Compound & System & Method & Remark & Quadrupole coupling C_Q of ¹⁷O [MHz] & Field-gradient asymmetry η \\
\hline
amorphous InGaZnO$_{4}$ quenched at 270 K/ps & O atom (bonded to 1 In, 1 Ga and 1 Zn; 3.57 Å from the defect) at an O vacancy holding one H (charge +1; as H on metal; the missing O was bonded to 2 In and 1 Zn; nearest metals Zn at 1.9 Å, In at 2.1 Å, In at 2.3 Å, Ga at 3.2 Å and Ga at 3.3 Å) & r2SCAN & such values missed their lab check; a learned potential made the glass & 5.13 & 0.25 \\